DFT results

[RPBE-D3//r2SCAN+rVV10] NO adsorbed on Si(100)-(2×1), with one NH2 and one H on each dimer, and every NH2 on the same side of the row, coverage 0.85 per nm², reacted: its N on 2 Si, inserted into a surface bond, and in the surface 1 Si-Si bond opened (remark: not checked against measurements; other products may be lower): reactive adsorption energy from the gas (negative if exothermic) = -1.44 eV
[RPBE-D3//r2SCAN+rVV10] O₂ on zinc-blende ZnS(110) with one H₂S per top Zn, two thirds molecular and one third as SH + H, coverage 0.82 per nm², reacted: split into OH2 (with H2 from the surface, on Zn) and O (on S), 1 O-O bond opened (remark: not checked against measurements; other products may be lower): reactive adsorption energy from the gas (negative if exothermic) = -2.63 eV
[HSE06-D3//r2SCAN+rVV10] MoCl5 adsorbed on bare GaN(10-10), coverage 1.01 per nm², reacted: split into MoCl3 (on Ga and N) and 2 × Cl (on Ga), 2 Mo-Cl bonds opened (remark: not checked against measurements; other products may be lower): reactive adsorption energy from the gas (negative if exothermic) = -5.50 eV
[ωB97M-V//r2SCAN+rVV10] HBr adsorbed on GaAs(110), with one OH on each top Ga and one H on each top As, coverage 0.74 per nm², reacted: split into Br (on Ga) and H (on O), 1 Br-H bond opened (remark: not checked against measurements; the surface is metastable, as it has a lower form; other products may be lower): reactive adsorption energy from the gas (negative if exothermic) = -1.31 eV
[RPBE-D3//r2SCAN+rVV10] WF₆ + bare diamond(100)-(2×1) symmetric-dimer system, coverage 0.99 per nm², reacted: split into WF4 (on C) and 2 × F (on C), 2 W-F bonds opened (remark: the same calculation in r2SCAN+rVV10 missed its lab check; other products may be lower): reactive adsorption energy from the gas (negative if exothermic) = -1.71 eV
[rev-vdW-DF2//r2SCAN+rVV10] EtOH adsorbed on β-Si3N4(0001) with 6.0 Cl and 6.0 NH per nm², coverage 0.67 per nm², reacted: split into C2H5O (on Si) and HCl (with Cl from the surface, unbound), 1 O-H bond opened (remark: not checked against measurements; other products may be lower): reactive adsorption energy from the gas (negative if exothermic) = -0.56 eV
[RPBE-D3//r2SCAN+rVV10] B2H6 adsorbed on hydroxylated bixbyite In2O3(111), with 3.4 bridging OH per nm², coverage 0.56 per nm², reacted: split into 2 × BH2 (on O) and H2 (unbound), 4 B-H bonds opened and 1 H-H bond formed (remark: not checked against measurements; electrons probably enter the slab's conduction band, so it's sensitive to the cell and method; other products may be lower): reactive adsorption energy from the gas (negative if exothermic) = -1.16 eV
[vdW-DF2] O₃ adsorption complex on clean Ru(10-10), coverage 1.09 per nm², reacted: split into 3 × O (on Ru), 2 O-O bonds opened (remark: the same calculation in r2SCAN+rVV10 missed its lab check; other products may be lower): reactive adsorption energy from the gas (negative if exothermic) = -9.69 eV
[RPBE-D3//r2SCAN+rVV10] WCl₅ adsorption on clean P4_2/mnm SnO₂(110), coverage 0.78 per nm², reacted: split into WCl4 (on O and Sn) and Cl (on Sn), 1 W-Cl bond opened (remark: not checked against measurements; electrons probably enter the slab's conduction band, so it's sensitive to the cell and method; depends on the slab's thickness; other products may be lower): reactive adsorption energy from the gas (negative if exothermic) = -3.00 eV
[ωB97M-V//r2SCAN+rVV10] B₂H₆ on clean monoclinic HfO₂(001), coverage 0.95 per nm², reacted: split into BH2 (on Hf and O) and BH4 (on Hf), 2 B-H bonds opened (remark: not checked against measurements; the surface is metastable, as it has a lower form; other products may be lower): reactive adsorption energy from the gas (negative if exothermic) = -2.58 eV
[RPBE] O₂ on the clean (001) surface of tetragonal β-Mo₂N-type W₂N, coverage 0.68 per nm², reacted: split into 2 × O (on W), 1 O-O bond opened (remark: the same calculation in r2SCAN+rVV10 missed its lab check; the surface is metastable, as it has a lower form; other products may be lower): reactive adsorption energy from the gas (negative if exothermic) = -6.95 eV
[rev-vdW-DF2//r2SCAN+rVV10] Si₂H₆ on hydroxylated wurtzite-phase ZnO(0001) carrying 5.6 μ-OH groups per nm², coverage 0.92 per nm², reacted: split into 2 × SiH3 (on O), 1 Si-Si bond opened (remark: not checked against measurements; electrons probably enter the slab's conduction band, so it's sensitive to the cell and method; the slab has an unscreened polarization field; other products may be lower): reactive adsorption energy from the gas (negative if exothermic) = -1.96 eV
[RPBE-D3//r2SCAN+rVV10] Ge(100)-(2×1) with one OH and one H on each dimer (OH all on the same side of the row) and adsorbed XeF₂, coverage 0.78 per nm², reacted: split into Xe (unbound) and 2 × F (on Ge), 2 Xe-F bonds opened (remark: not checked against measurements; other products may be lower): reactive adsorption energy from the gas (negative if exothermic) = -5.01 eV
[r2SCAN+rVV10] TaCl5 adsorbed on W(110), with half a layer of O in threefold hollows (2×1), coverage 0.88 per nm², reacted: split into TaCl3 (on O and W) and 2 × Cl (on W), 2 Ta-Cl bonds opened (remark: not checked against measurements; other products may be lower): reactive adsorption energy from the gas (negative if exothermic) = -3.07 eV
[HSE06-D3//r2SCAN+rVV10] XeF₂ adsorbed at the bare (100) facet of MgO, coverage 0.71 per nm², reacted: split into Xe (unbound) and 2 × F (on Mg), 2 Xe-F bonds opened (remark: not checked against measurements; other products may be lower): reactive adsorption energy from the gas (negative if exothermic) = -1.27 eV
[rev-vdW-DF2] O₃ adsorption complex on clean Cu(110), coverage 0.93 per nm², reacted: split into 3 × O (on Cu), 2 O-O bonds opened (remark: the same calculation in r2SCAN+rVV10 missed its lab check; other products may be lower): reactive adsorption energy from the gas (negative if exothermic) = -6.74 eV